First-principles data

formula & space group & case & functional & result \\
\hline
Ba7 O1 Sb4(001) slab & C2/m & 9.7 Å film & HSE06 & average distance from each atom to its closest neighbor 3.129 Å; vertical distance between the film's topmost and bottommost nuclei 8.455 Å; shortest nearest-neighbor distance 2.425 Å \\
Ta3 W1(0001) slab & R-3m & 5.6 Å film & r²SCAN & average distance from each atom to its closest neighbor 2.655 Å; vertical distance between the film's topmost and bottommost nuclei 4.203 Å; shortest nearest-neighbor distance 2.465 Å \\
TaMo3 & Fm-3m & (110) surface, 11.2 Å film & r²SCAN & average distance from each atom to its closest neighbor 2.694 Å; vertical distance between the film's topmost and bottommost nuclei 8.955 Å; shortest nearest-neighbor distance 2.638 Å \\
Au1 Mg1 P1(11-20) slab & P3m1 & 10.3 Å film & PBEsol & average distance from each atom to its closest neighbor 2.428 Å; vertical distance between the film's topmost and bottommost nuclei 9.239 Å; shortest nearest-neighbor distance 2.290 Å \\
Co1 Ni1 Pt2 & - & slab cut parallel to the (100) plane, about 9 Å thick ({110} on the underlying tetragonal axes), with Ru for the outermost Pt & PBEsol & average distance from each atom to its closest neighbor 2.537 Å; height difference Δz between the highest and lowest atoms 7.484 Å; first-neighbor distance from a substitutional site to the film's host atoms 2.551 Å \\
La1 P2 Rh2(100) slab & I4/mmm & 6.2 Å film & r²SCAN & average distance from each atom to its closest neighbor 2.503 Å; vertical distance between the film's topmost and bottommost nuclei 4.563 Å; shortest nearest-neighbor distance 2.285 Å \\
NaCrSe2 & R3m & (11-20) surface, 9.3 Å film & r²SCAN & average distance from each atom to its closest neighbor 2.570 Å; vertical distance between the film's topmost and bottommost nuclei 7.806 Å; shortest nearest-neighbor distance 2.409 Å \\
RhSn2 & I4/mcm & (101) surface, 6.4 Å film & r²SCAN & average distance from each atom to its closest neighbor 2.687 Å; vertical distance between the film's topmost and bottommost nuclei 4.891 Å; shortest nearest-neighbor distance 2.649 Å \\
LaNiCuAl2 & P4/nmm & (100) surface, 8.4 Å film & r²SCAN & average distance from each atom to its closest neighbor 2.527 Å; vertical distance between the film's topmost and bottommost nuclei 6.858 Å; shortest nearest-neighbor distance 2.372 Å \\
MgCdZn3Te5 & Imm2 & (100) surface, 6.6 Å film & HSE06 & average distance from each atom to its closest neighbor 2.668 Å; vertical distance between the film's topmost and bottommost nuclei 4.988 Å; shortest nearest-neighbor distance 2.615 Å \\
C2 Hf4 Se1 Sn1(11-20) slab & P-6m2 & 5.0 Å film & r²SCAN & average distance from each atom to its closest neighbor 2.353 Å; vertical distance between the film's topmost and bottommost nuclei 4.202 Å; shortest nearest-neighbor distance 2.154 Å \\
In2AlSb3 & Imm2 & (010) surface, 6.8 Å film & HSE06 & average distance from each atom to its closest neighbor 2.747 Å; vertical distance between the film's topmost and bottommost nuclei 4.902 Å; shortest nearest-neighbor distance 2.713 Å \\
Rh5 V4(110) slab & I4/mmm & 11.3 Å film & r²SCAN & average distance from each atom to its closest neighbor 2.576 Å; vertical distance between the film's topmost and bottommost nuclei 9.570 Å; shortest nearest-neighbor distance 2.522 Å \\
Ge1 Ir1 P1(100) slab & Pmn21 & 10.1 Å film & r²SCAN & average distance from each atom to its closest neighbor 2.341 Å; vertical distance between the film's topmost and bottommost nuclei 8.764 Å; shortest nearest-neighbor distance 2.250 Å \\
BaCdBiF & P4/nmm & (100) surface, 9.3 Å film & HSE06 & average distance from each atom to its closest neighbor 2.736 Å; vertical distance between the film's topmost and bottommost nuclei 7.434 Å; shortest nearest-neighbor distance 2.494 Å \\
Pt1 S2 Se2 Sn1 & C2/m & 2D sheet, 2 layers & HSE06+D3 & average distance from each atom to its closest neighbor 2.450 Å; height difference Δz between the highest and lowest atoms 8.889 Å; mean layer spacing 5.892 Å \\